TiRhZn intermetallic [C2/c, no. 15] by SG4 => formation energy -0.5 eV/atom
Ag2InGa [P4/mmm] by DFT (LDA) => formation energy 0.0 eV/atom